First-principles data

- ordered Cu3In0.5Ga0.5 (P-6m2), neutral Ga_Cu defect (site 2 of 2), 24-atom cell, from the pure elements: r2SCAN+D4 E_form 0.08 eV
- La6TaO12 (R-3), neutral H_i defect, 38-atom cell, from the pure elements: MACE-MPA-0 (machine-learned potential) E_form -1.77 eV
- LaYO3 (P-6m2), neutral La vacancy, 45-atom cell, from the pure elements: HSE (remark: doubtful: it includes the strain energy of another functional's geometry) E_form 12.33 eV
- Ca2Ag3Ga4Al (P-4m2), neutral V_Ca defect, 30-atom cell, from the pure elements: HSE (remark: doubtful: it includes the strain energy of another functional's geometry) E_form 3.13 eV
- ScGeSbSe4 (R3m), neutral V_Se defect (next to 3 Ge), 28-atom cell, from the pure elements: r2SCAN+rVV10 E_form 2.78 eV
- Cs2U2O7 (C2/m), neutral V_O defect (4-fold site), 33-atom cell, from the pure elements: GGA-PBEsol E_form 4.22 eV
- TaWIr6 (P-6m2), neutral H_i defect, 24-atom cell, from the pure elements: DFT-LDA (remark: doubtful: it includes the strain energy of another functional's geometry) E_form 0.26 eV
- V4Mo3 (R-3m), neutral Vac_Mo defect (next to 8 V), 28-atom cell, V-rich: r²SCAN E_form 3.24 eV
- Zr3AlO (Cmcm), neutral H_i defect, 30-atom cell, from the pure elements: MACE-MPA-0 (machine-learned potential) E_form -0.74 eV
- Cu3AsSe4 (Pmn21), neutral Cu_As defect, 32-atom cell, from the pure elements: DFT-LDA (remark: doubtful: it includes the strain energy of another functional's geometry) E_form 0.14 eV
- V5Al2C3 (R-3m), neutral Vac_C defect (site 2 of 2), 40-atom cell, from the pure elements: HSE (remark: doubtful: it includes the strain energy of another functional's geometry) E_form 1.64 eV
- CsGeBrI2 (P1), neutral V_Cs defect, 30-atom cell, from the pure elements: HSE (remark: doubtful: it includes the strain energy of another functional's geometry) E_form 3.71 eV